Compound	Symmetry	Theory	Result
orthorhombic K2NaFeO3	Cmme	HSE06	computed band gap 3.98 eV
rhombohedral Mg2PdZn3	R-3m	r2SCAN	electric field gradient Vzz at Mg 0.38 ×10²¹ V/m²; EFG asymmetry parameter η at the Mg site 0.00; unsigned quadrupole coupling constant (QCC) of Mg 1.81 MHz; highest NQR transition frequency for Mg 0.543 MHz; electric field gradient Vzz at Pd -3.95 ×10²¹ V/m²; EFG asymmetry parameter η at the Pd site 0.00
orthorhombic CePt4P2	Pnma	r2SCAN	Re(ε) at 633 nm 3.3; imaginary part of the dielectric constant at a wavelength of 633 nm 19
Ba5Au2N2	C2/m	r2SCAN+rVV10	mean Bader effective charge QB of Ba 1.15 e; mean Bader effective charge QB of Au -1.08 e; mean Bader effective charge QB of N -1.79 e